{"compound": "MgTa3B8", "space_group": "P6/mmm, hexagonal", "method": "hybrid DFT (HSE06)", "elastic constant C33 [GPa]": 421.9, "elastic constant C44 [GPa]": 174.7, "Poisson's ratio (Hill average)": 0.178, "longitudinal speed of sound in a polycrystal [km/s]": 7.360, "transverse speed of sound in a polycrystal [km/s]": 4.608, "elastic Debye temperature [K]": 720.9}